{"formula": "gaseous Nb(SiMe3)F4", "case": "name: tetrafluoro(trimethylsilyl)niobium", "xc": "ωB97M-V//ωB97X-D3(BJ)", "Nb 4d AO contribution to the ionized MO (vertical ionization) [%]": 34, "Si 3p AO contribution to the ionized MO (vertical ionization) [%]": 28, "C 2p AO contribution to the ionized MO (vertical ionization) [%]": 11, "F 2p AO contribution to the ionized MO (vertical ionization) [%]": 7, "Nb 5s AO contribution to the ionized MO (vertical ionization) [%]": 6, "H 1s AO contribution to the ionized MO (vertical ionization) [%]": 6}